Simulation summary

Im-3m Ta(110) on I4/mmm Sr4P2O(001), fit 3 by r²SCAN+rVV10 (remark: this method failed a lab check: work of separation) -> interface separation energy 1.50 J/m2
tetragonal Ta2Se(001) on a hexagonal CdSe(10-10) substrate by r²SCAN+rVV10 -> minimum atom–atom distance between film and substrate 3.37 Å, interface dipole potential -0.767 eV
hexagonal PtSn(10-10) on an orthorhombic HfGe2(021) substrate by r²SCAN+rVV10 -> interface separation energy 1.41 J/m2, minimum atom–atom distance between film and substrate 2.62 Å, interfacial contact potential -0.212 eV
P-3m1 Nd2O3(0001) on I41/amd ZrSiO4(100), fit 2 by r²SCAN+rVV10 with HSE06 band edges (remark: 4f levels left out) -> valence band offset ΔE_v (positive if lower in the substrate) 1.18 eV, conduction band offset ΔE_c (positive if lower in the substrate) -0.0372 eV
Ti5CN4 (R-3m) by r²SCAN -> calculated VBM–CBM gap 0.0 eV
hexagonal MoP(10-11) on a tetragonal HfSiO4(100) substrate by r²SCAN+rVV10 (remark: this method failed a lab check: work of separation) -> interface separation energy 1.03 J/m2
junction between InP and InxAl1−xAs (x = 0.4375), (001) orientation, at the in-plane lattice constant of InP by HSE06 + spin-orbit coupling -> conduction band offset ΔE_c (positive if lower in the first layer) 0.310 eV, valence band offset ΔE_v (positive if lower in the second layer) -0.167 eV, calculated band gap E_g of the first layer 1.38 eV, calculated band gap E_g of the second layer 1.53 eV
Al2O3 covered by Nb3Y by r²SCAN (remark: a learned potential made the glass; this method failed a lab check: effective work function on HfO₂) -> EWF 3.57 eV
Pm-3m RbAu(110) on P63/mmc MoS2(0001) by r²SCAN+rVV10 -> interface separation energy 0.401 J/m2, minimum atom–atom distance between film and substrate 3.31 Å, interface dipole potential -1.51 eV
tetragonal ZrO2(001) on a SiO2(001) [P41212] substrate by r²SCAN+rVV10 -> minimum atom–atom distance between film and substrate 1.64 Å, interface dipole potential -1.55 eV
Pnma LaScO3(100) on P42/mnm SnO2(100) by r²SCAN+rVV10 -> interface separation energy 2.22 J/m2, minimum atom–atom distance between film and substrate 2.02 Å, interface dipole potential -1.58 eV
cubic La2O7Zr2 (Fd-3m, #227) by HSE06 -> calculated direct gap E_g^dir 5.60 eV
WTeS on WS2 by r²SCAN+rVV10 with HSE06 band edges -> conduction band offset ΔE_c (positive if lower in the bottom layer) -0.569 eV
rhombohedral PtCoO2(0001) on an orthorhombic Ca2Sn(100) substrate by r²SCAN+rVV10 -> minimum atom–atom distance between film and substrate 2.16 Å, interface dipole potential 5.84 eV
rhombohedral LaCuO3(10-14) on a tetragonal AlInP2(112) [zincblende (110)] substrate by r²SCAN+rVV10 -> minimum atom–atom distance between film and substrate 1.61 Å, interface dipole potential 0.755 eV
tetragonal MoSi2(001) on a hexagonal WC(10-10) substrate by r²SCAN+rVV10 -> interface separation energy 3.45 J/m2, minimum atom–atom distance between film and substrate 1.82 Å, interfacial contact potential -0.864 eV
cubic VTc(110)/monoclinic ScTaO4(110) contact by r²SCAN+rVV10 with HSE06 band edges (remark: this method failed a lab check: a barrier's change between two metals on one substrate) -> E_c − E_F at the interface 1.29 eV, E_F − E_v at the interface 4.51 eV
tetragonal BaHBr(001) on a cubic BaSnO3(100) substrate by r²SCAN+rVV10 -> interface separation energy 0.408 J/m2, minimum atom–atom distance between film and substrate 2.86 Å, interface dipole potential 0.172 eV
monoclinic CaI2·2H2O (C2/m, #12) by r²SCAN -> electronic part of the relative permittivity at the r²SCAN level 2.96
orthorhombic ZrSi2(001) on an orthorhombic Ni2Si(001) substrate by r²SCAN+rVV10 -> interface separation energy 3.65 J/m2, minimum atom–atom distance between film and substrate 2.22 Å, interfacial contact potential -0.333 eV
P6/mmm YSi2(10-11) on Cmc21 Zn2PN3(100) by r²SCAN+rVV10 -> minimum atom–atom distance between film and substrate 1.81 Å, interface dipole potential 0.609 eV
cubic Pt(100) on a rhombohedral LiCoO2(10-14) substrate, fit 2 by r²SCAN+rVV10 (remark: this method failed a lab check: work of separation) -> interface separation energy 1.94 J/m2
P-3m1 Sb2Te(0001) on F-43m SiGe(110) by r²SCAN+rVV10 -> minimum atom–atom distance between film and substrate 2.61 Å, interface dipole potential -0.183 eV
orthorhombic LuNiSn (Pnma, #62), partner: MgO(001) by a learned potential, on a structure that it relaxed and DFT didn't -> MLIP work of adhesion to MgO(001) (MLIP-relaxed structure, no DFT relaxation) 0.61 J/m2, wetting ratio with the (001) surface of MgO predicted by a machine-learning force field on a geometry optimised by that force field and not by DFT 0.21, interface energy with MgO(001) (MLIP, on an MLIP-relaxed structure without DFT relaxation) 2.00 J/m2
Pnma NiGe(001) on P-4m2 Si3Ge(210) [diamond structure (310)] by r²SCAN+rVV10 -> minimum atom–atom distance between film and substrate 2.31 Å, interface dipole potential -0.309 eV
rhombohedral Mo3Te4(11-20) on a hexagonal Ru(0001) substrate by r²SCAN+rVV10 -> interface separation energy 2.31 J/m2, minimum atom–atom distance between film and substrate 2.60 Å, interfacial contact potential 0.0855 eV
junction between Si1−xSnx (x = 0.0625) and Si1−xGex (x = 0.25), (110) orientation, at the in-plane lattice constant of Si0.75Ge0.25 by HSE06 + spin-orbit coupling -> conduction band offset ΔE_c (positive if lower in the first layer) 0.111 eV, valence band offset ΔE_v (positive if lower in the second layer) -0.00760 eV, calculated band gap E_g of the first layer 0.932 eV, calculated band gap E_g of the second layer 1.04 eV
P63mc AlN(11-20) on F-43m ZnS(110) by r²SCAN+rVV10 -> interface separation energy 1.04 J/m2, minimum atom–atom distance between film and substrate 1.96 Å, interface dipole potential -0.594 eV
P-3m1 ZrTe2(0001) on Pmc21 AlInN2(100) [wurtzite (11-20)], fit 3 by r²SCAN+rVV10 with HSE06 band edges (remark: this method failed a lab check: a barrier's change between two metals on one substrate) -> E_c − E_F at the interface 1.75 eV, E_F − E_v at the interface 0.767 eV
cubic La2Hf2O7(110) on a tetragonal CuGaSe2(110) substrate by r²SCAN+rVV10 -> interface separation energy 0.731 J/m2, minimum atom–atom distance between film and substrate 1.85 Å, interface dipole potential -1.46 eV
Mg(OH)2/In2Se3-tet heterobilayer by r²SCAN+rVV10 with HSE06 band edges (remark: this method failed a lab check: barrier for holes) -> valence band offset ΔE_v (positive if lower in the top layer) 0.165 eV
cubic Ge(110) on a cubic BaZrO3(100) substrate, fit 4 by r²SCAN+rVV10 -> interface separation energy 0.630 J/m2, minimum atom–atom distance between film and substrate 1.84 Å, interface dipole potential 1.15 eV